DFT results

With r2SCAN + a wind-force scattering model, we obtain for the exchange of a solute Zn atom with a neighboring W vacancy in W (Im-3m) (2.74 Å hop along (0.5, 0.5, 0.5) in fractional coordinates) (remark: this method missed its lab check; the calculated sign isn't robust; its sign is often wrong in transition metals) a wind effective charge–resistivity product K for current along the hop direction (negative if the atom is pushed with the electrons) of -10 μΩ cm.